First-principles data

We ran Quantum ESPRESSO (PBE, equivalent core) on the H3CO-Si-CH2-Si(O)-Br dimer configuration (ε = +1%) and found that its Si 2p shift of the left atom is 1.01 eV and its Si 2p shift of the right atom is 1.56 eV. We ran r2SCAN+D4 on kyawthuite (BiSbO4) in C2/c and found that its density is 8.43 g/cm³ and its energy above competing phases is -78 meV/atom. We ran DFT-r2SCAN on BaSr(CO3)2 in P21/m and found that its magnetic moment is 0.0 μB/atom. When Tl2MgO2Cl4 in C2/m is calculated with r2SCAN+rVV10, the volume is 21 Å³/atom.